Simulation summary

BaCaZr2O6 in P4/mmm by DFT (PBE) -> calculated density 5.176 g/cc, ⟨d_NN⟩ 2.262 Å, cell length a 5.916 Å, lattice parameter c 4.178 Å, mean bond length between the Zr site and its 6 nearest neighbours 2.091 Å
ScAlN2 in R3m by DFT (PBE) -> calculated density 3.281 g/cc, ⟨d_NN⟩ 1.961 Å, cell length a 3.277 Å, lattice parameter c 16.32 Å, mean bond length between the Sc site and its 4 nearest neighbours 2.075 Å
tetragonal PbAl2SnO6 in I-42m, tetragonal by DFT (r2SCAN) -> calculated density 7.491 g/cc, ⟨d_NN⟩ 1.996 Å, cell length a 5.323 Å, lattice parameter c 7.447 Å, mean bond length between the Sn site and its 4 nearest neighbours 2.095 Å
wurtzite AlSb by DFT (PBEsol) -> calculated density 4.235 g/cc, ⟨d_NN⟩ 2.663 Å, cell length a 4.341 Å, lattice parameter c 7.148 Å, shortest Al–X distance (X any atom) 2.663 Å; vs measured: AlSb (F-43m): density 4.26 g/cm³ (300 K)